DFT results

crystal	system	method	remark	ΔEr for forming the adsorbed products from the non-interacting reactants [eV]	E(separated products) − E(separated reactants) [eV]	ΔEr for non-interacting reactants going to non-interacting products, with the surface annealed [eV]	by-product desorption energy [eV]
bare (0001) face of ruthenium	reaction C5H7O2* + NH3 → Hacac + NH2* at a full inhibitor layer of acetylacetone (enol) (bound by Hacac → C5H7O2* + ½ H2; 2.5 per nm²), 1.57 nm² cell	optB88-vdW//r2SCAN+rVV10	r2SCAN+rVV10 missed its lab check on layers' densities and losses	-0.10	0.82	0.73	0.92